First-principles data

Q: What does PBEsol ΔSCF on r2SCAN+rVV10 geometries give for a surface Ru atom (bonded to H and 9 Ru; 1.2 Å below the adsorbate-free surface's top heavy atom) beside intact adsorbed SiMe4 on Ru(0001)-(2×2) with 0.25 ML of O in hcp sites (coverage = 0.99/nm2) (remark: its lab check passed, but had no case like this)?
A: The binding energy of the Ru 3d5/2 photoemission line (zero at the Fermi level, calibrated using one measured line) is 279.64 eV and the Ru 3d5/2 chemical shift referenced to the substrate's own Ru 3d5/2 line is -0.35 eV.

Q: What does LDA on r2SCAN+rVV10 geometries give for Sc substituting for Hf at the 180° domain wall on (100) in ferroelectric orthorhombic (Pca2_1) HfO2 (no sign change of the tetragonal X_2⁻ mode, polar layers in register, net charge -1, defect at fractional position (0, 0, 0) of the nonpolar parent, wall area 51 Å² per defect) (remark: not checked against measurements; uncorrected for its images' field, which can attract the wall)?
A: The abs(ΔE) between the two domains is 0.002 eV.

Q: What does HSE06 give for carbon ad-atom on a single freestanding sheet of 2H-phase MoTe2 (remark: the same atoms are lower as another defect; not checked against measurements)?
A: The formation energy when neutral (from graphite) is 4.72 eV.

Task: estimate the r2SCAN+rVV10 result for an inhibitor layer of 1-octanethiol (bound by OctSH + OH* → C8H17S* + H2O) on a-Al2O3 (7.2 OH/nm²) (1.11 nm² slab cell, inhibitor loading 0.9 molecules/nm²) (remark: one patch of a glass that a learned potential made; the slab has a lower form).
Answer: mean d_S-Al at the adsorbate-surface interface 2.21 Å, mean Bader charge of the largest adsorbed fragment of a molecule -0.81 e and change in cell dipole moment relative to the uninhibited surface, positive with the positive end outward -0.10 e Å

Task: estimate the r2SCAN+rVV10 on rescaled PBEsol geometries result for the ledge along [010] on the (100)-oriented surface of rhodium metal (Rh) in Fm-3m (obtained from the unreconstructed stepped (401) surface with single-layer steps and 7.5 Å terraces) (remark: this method missed its lab check).
Answer: step formation energy E_step per unit cell along the step 443 meV and ledge energy per unit length 116.7 meV/Å

Task: estimate the rev-vdW-DF2 result for Si(CH3)3(OH)/Mo(110) (remark: this method missed its lab check).
Answer: adsorption energy E_ads (negative = bound) -1.01 eV and formation energy relative to CH4(g), SiH4(g), H2O(g) and H2(g) -1.16 eV

Task: estimate the LDA + Landauer transport result for the interface between fcc Cu(111) and B20-type CoSi(001) (bottom layer named first, 14:4 surface-cell coincidence, residual strain ≤ 0.5%, close-packed rows at 8° to those of the preceding crystal) (remark: the same calculation in r2SCAN missed its lab check on sharp joins of pure metals; an idealized interface; sensitive to the cell, as the crystal has few channels; its magnetic state is unsure).
Answer: area-specific resistance 21.5 fΩ m², R̄ (incident from bottom Cu) 96.8 %, mean R for electrons entering the interface from the upper CoSi 56.0 % and Landauer conductance per unit area 0.03557 ×10¹⁵ S/m²

Task: estimate the PBE0-D3(BJ)//ωB97X-D3(BJ) result for gaseous SnF2(NH2)2 (name: diamidodifluorotin) (remark: not checked against measurements).
Answer: IP_vert 10.35 eV, ionization energy (adiabatic) 9.56 eV, VEA 0.23 eV, adiabatic electron affinity 1.18 eV and vertical photodetachment energy of the anion 2.59 eV